crystal; symmetry; system; functional; remark; r_min(Ru–N), charge state q = +2 [Å]; off-center displacement of Ru (charge state +2) [Å]; r_min(Ru–N), charge state q = -2 [Å]; off-center displacement of Ru (charge state -2) [Å]; r_min(Ru–N), charge state q = -3 [Å]; off-center displacement of Ru (charge state -3) [Å]
Si2CN4; Aea2; Ru on Si's site; DFT-r2SCAN; this charge state isn't settled; 1.83; 0.15; 2.04; 0.49; 1.96; 0.81